Computed values

## amorphous InGaZnO4, O atom (bonded to 3 In; 2.62 Å from the defect) at interstitial H (charge -1; as H on metal; nearest metals In at 1.8 Å, Zn at 2.0 Å, In at 2.2 Å, In at 2.7 Å and Zn at 2.8 Å)
DFT-r2SCAN results
remark: not checked against measurements; a learned potential made the glass; usually not the lowest form at this charge; without the cell's charged background, about 0.2 eV higher per unit of positive charge; with the core hole its sign may differ
initial-state ΔBE(O 1s) vs. the O mean in the defect-free film: -0.81 eV
ΔEB(O 1s, initial state) with respect to the same site in the defect-free cell: -0.28 eV